First-principles data

1. ordered GeSe₀.₅Te₀.₅ in Cm, (010) surface plane, 8.1 Å slab: DFT-LDA electron affinity χ 4.36 eV
2. ordered Ge₀.₂Si₀.₈ in Cm, Si-site Mg (site 1 of 8), substitution level 1/24: DFT (PBE) (remark: doubtful: the moment doesn't fit the electron count, so bands are partly filled on this k-mesh) calculated HOMO-LUMO energy gap ΔEHL 0.000 eV